With r²SCAN, we obtain for phosphorus trapped by the ruthenium vacancy in O2 Ru1 [P4₂/mnm] (P adjacent to 6 O) (remark: run without spin, though r2SCAN would give the crystal moments) a minimum P-O distance of 1.73 angstrom and a P offset from the closest perfect-lattice Ru position (a vacancy) of 0.00 angstrom. With HSE06+D3(BJ), we obtain for Mo at the Al site near the interface of a-Al₂O₃ on ML MoS₂ (site in the amorphous Al₂O₃ film, 2.3 Å off interface 1, CN = 4 (O)) (remark: one site in one model; a broken-symmetry spin state; its depth differs with its charge) a spin-only total magnetic moment of the supercell, charge state -1 of 0.00 Bohr magnetons, a Mo–O bond length, the shortest bond of the Mo atom, in charge state -1 of 1.869 angstrom, an IAO atomic charge of Mo for the defect in charge state -1 of 1.36 e and a peak single-atom spin from Hirshfeld population analysis, on Mo, in the -1 charge state of -1.07 Bohr magnetons. With transition-state theory on RPBE, we obtain for a single Ni atom adsorbed on Co(0001) at a biaxial strain of −1.5% (remark: not checked against measurements) a hopping rate per path in the easiest direction at 25 °C of 1.6e+10 s⁻¹ and a hopping rate per path in the easiest direction at 100 °C of 4.3e+10 s⁻¹. With r2SCAN ΔSCF, we obtain for an In atom (neighbours O at 2.07, 2.08, 2.13, 2.14 and 2.25 Å; nearest metal Ga at 3.16 Å) in amorphous 4:1:1 indium-gallium-zinc oxide (non-defective cell, melt-quench realization 6) (remark: not checked against measurements; a learned potential made the glass) a ΔEB(In 3d) with respect to the pristine-film In average of 0.08 eV. With GGA-PBEsol, we obtain for W interstitial migration in C-type Y₂O₃ (path: the lowest for long-range travel, charge +2) (remark: not checked against measurements) an activation barrier for hopping of 2.63 eV and a pressure derivative of the migration barrier, dE_m/dP of 5.3 Å3. With ωB97M-V//ωB97X-D3(BJ), we obtain for the gas-phase dissociative electron attachment e⁻ + Fe(CO)4(PMe3) → Fe(CO)4⁻ + PMe3 (remark: not checked against measurements; the double hybrid and the other functionals disagree) a thermodynamic energy threshold E_thr at 0 K of -0.07 eV. Calculations on N on O's site next to S on O's site in wurtzite ZnO [P63mc] (charge +2, spin 1/2, about C1 symmetry, nucleus: O with 4 Zn at 1.96 to 1.99 Å, 3.05 Å from the atom with the most spin) with HSE yield an isotropic hyperfine parameter a for ¹⁷O of -6.96 MHz, a ¹⁷O anisotropic hfi parameter (A∥ − a)/2 of -4.19 MHz, an oxygen-17 quadrupole coupling constant (QCC) of -0.39 MHz, a η_EFG of 0.07, a spin density integrated over the atom's Voronoi cell of 0.024 electrons and a Ns↑ − Ns↓ in the atom's PAW sphere of 0.001 electrons. Calculations on the gas-phase reaction Hf(MeCp)2(CH3)2 + cyclo[NHSiH2NHSiH2] → Hf(NHSiH2NHSiH2CH3)(MeCp)2(CH3) (second reactant: a molecular model of a silazane ring of two Si; surface modeled: silicon nitride) with r2SCAN-D4//ωB97X-D3(BJ) (remark: not checked against measurements; a structure keeps a stray imaginary mode) yield a Δ‡H at 298 K (singlet PES, referenced to separated reactants) of 52.4 kJ/mol. Calculations on ferroelectric t-PbZr₀.₅Ti₀.₅O₃(001) (P4mm) between (001)-oriented iridium plates with no voltage across them (16 cation planes thick, ending in (Zr,Ti)O2 below and PbO above, ordered alloy, fcc Ir strained to fit the film, abrupt single-domain model) with r2SCAN+rVV10 (remark: not checked against measurements) yield a principal strain ε_min of the electrode constrained to the film lattice (negative if compressive) of 3.7 % and a maximum in-plane principal strain applied to the electrode to match the film (positive for tension) of 3.7 %. With ωB97M-V/SMD//B3LYP-D4, we obtain for the BN cluster model B(NH₂)₂–NHB(NH₂)₂ undergoing B–N bond cleavage by HF₂⁻ (aq) (3 additional explicit water molecules, 1 M etchant, associative mechanism) (remark: this method missed its lab check) a Gibbs free energy of the reactant complex relative to the separated reactants at 25 °C of 33.6 kJ/mol, a ΔG‡(TS1) vs. separated reactants (B–F formation, 25 °C) of 58.7 kJ/mol, a free-energy difference at 25 °C (first intermediate, an adduct, minus separated reactants) of 1.7 kJ/mol, a G_rel of intermediate 2 (adduct, 25 °C, reference: reactants at infinite separation) of 54.7 kJ/mol, a ΔG(separated reactants → adduct IM3) at 25 °C of 29.7 kJ/mol and a ΔG(TS4) vs. separated reactants (B–N cleavage, 25 °C) of 45.0 kJ/mol. Calculations on an O atom (bonded to 2 Si at 1.55 to 1.70 Å with an angle of 173°; 3.2 Å from the defect's centre; 5.7 Å into the amorphous SiO2 from the interface) at interstitial H (charge -1; 5.1 Å into the amorphous SiO2 from the interface) in a stack of SiO2 on Si(001) under 1.5% biaxial compression with r2SCAN ΔSCF on HSE06 geometries (remark: atoms' shifts narrowly missed their lab check; one small model of the interface) yield a ΔEB(O 1s) referenced to the average line position inside the a-SiO₂ layer without the defect of -2.43 eV. With GGA-PBEsol, we obtain for the band of the Si-N stretch of NH2 bonded to Si (2 modes per cell) at the reacting site after the step N-H* + SiPh(OMe)3 → N-SiPh(OMe)2* + MeOH on β-Si₃N₄(0001) with NH₂ and NH coverages of 6.0 and 6.0 nm⁻² (1.5 nm² supercell) (remark: such values missed their lab check in r2SCAN+rVV10; the product may have lower forms) a harmonic vibrational frequency (intensity-weighted average) of 829 cm^-1.